DFT results

| crystal | case | functional | result |
|---|---|---|---|
| aluminum nitride (AlN) | defect pair of Ge at the Al position and Be at the Al position, charge +1, spin 1/2, about C1 symmetry | HSE | integrated spin density summed over all Al sites 0.01 electrons; integrated spin density summed over all Be sites 0.01 electrons; integrated spin density summed over all Ge sites 0.00 electrons; integrated spin density summed over all N sites 0.99 electrons |
| θ-alumina | defect pair of Mg at the Al position and Ga at the Al position, charge +1, spin 1, on the Al site with 4 O at a mean 1.77 Å and the Al site with 6 O at a mean 1.93 Å, about C1 symmetry | PBEsol on HSE06 geometries | integrated spin density summed over all Al sites -0.02 electrons; integrated spin density summed over all Ga sites 0.00 electrons; integrated spin density summed over all Mg sites -0.01 electrons; integrated spin density summed over all O sites 2.03 electrons |